We ran rev-vdW-DF2 on a 5-layer stack of MoS2 in AbA CaC AbA CaC AcA stacking (atomic planes listed from the bottom, A/B/C for anions and a/b/c for cations) (remark: not checked against measurements) and found that its difference in mean electrostatic potential at the atomic sites (layer 2 minus layer 1, counted from the bottom) is 70.1 mV, its difference in mean electrostatic potential at the atomic sites (layer 3 minus layer 2, counted from the bottom) is -60.2 mV, its difference in mean electrostatic potential at the atomic sites (layer 4 minus layer 3, counted from the bottom) is 60.0 mV and its difference in mean electrostatic potential at the atomic sites (layer 5 minus layer 4, counted from the bottom) is -9.0 mV. When a 5-layer stack of WS2 in AbA CaC AbA BaB AbA stacking (sites lettered from the bottom, anions in capitals) is calculated with DFT-LDA (remark: not checked against measurements), the difference in mean electrostatic potential at the atomic sites (layer 2 minus layer 1, counted from the bottom) is 90.5 mV, the difference in mean electrostatic potential at the atomic sites (layer 3 minus layer 2, counted from the bottom) is -78.5 mV, the difference in mean electrostatic potential at the atomic sites (layer 4 minus layer 3, counted from the bottom) is -1.1 mV and the difference in mean electrostatic potential at the atomic sites (layer 5 minus layer 4, counted from the bottom) is -11.8 mV. We ran r2SCAN+rVV10 on a 4-layer stack of WSe2 in AbA BcB CbC AcA stacking (sites lettered from the bottom, anions in capitals) (remark: not checked against measurements) and found that its difference in mean electrostatic potential at the atomic sites (layer 2 minus layer 1, counted from the bottom) is -39.8 mV, its interlayer electron transfer from layer 1 up to layer 2 is 1.34 ×10¹² cm⁻², its difference in mean electrostatic potential at the atomic sites (layer 3 minus layer 2, counted from the bottom) is 0.0 mV, its interlayer electron transfer from layer 2 up to layer 3 is 0.00 ×10¹² cm⁻², its difference in mean electrostatic potential at the atomic sites (layer 4 minus layer 3, counted from the bottom) is 39.8 mV and its interlayer electron transfer from layer 3 up to layer 4 is -1.34 ×10¹² cm⁻². We ran r2SCAN+rVV10 on a 5-layer stack of BN in Ab Ba Ac Cb Bc stacking (atomic planes listed from the bottom, A/B/C for anions and a/b/c for cations) (remark: not checked against measurements) and found that its difference in mean electrostatic potential at the atomic sites (layer 2 minus layer 1, counted from the bottom) is 27.0 mV, its interlayer electron transfer from layer 1 up to layer 2 is -0.15 ×10¹² cm⁻², its difference in mean electrostatic potential at the atomic sites (layer 3 minus layer 2, counted from the bottom) is 123.2 mV, its interlayer electron transfer from layer 2 up to layer 3 is -3.23 ×10¹² cm⁻², its difference in mean electrostatic potential at the atomic sites (layer 4 minus layer 3, counted from the bottom) is 121.5 mV and its interlayer electron transfer from layer 3 up to layer 4 is -3.22 ×10¹² cm⁻².